First-principles data

crystal	space group	system	theory	result
La2GeS5	Pbam	(100)-oriented surface, 11.6 Å thin film	SevenNet-l3i5 (machine-learned potential)	surface energy per unit area 0.45 J/m2
RbAgO2	C2/c	(100)-oriented surface, 6.5 Å thin film	HISS	theoretical smallest valence-to-conduction band gap at the same k-point 4.118 eV